Calculated properties

BaZn3Sn4O12 (space group Im-3), at 600 K / r²SCAN / lattice contribution to the thermal conductivity 3.3 W/(m K) / monoisotopic lattice thermal conductivity 3.4 W/(m K) / lattice thermal conductivity at a grain size of 100 nm 2.8 W/(m K) / lattice thermal diffusivity (D_lat) 1.0 mm²/s / isochoric heat capacity per unit volume 3.28 MJ/(m³ K) / heat-capacity-weighted relative anharmonic linewidth (% of phonon frequency) 4.5